PBEsol run on GaAl4Sb5 in I-4m2 finished: bulk modulus = 53 GPa
vdW-DF2 run on Al2SSeTe in Cm finished: bulk modulus = 28 GPa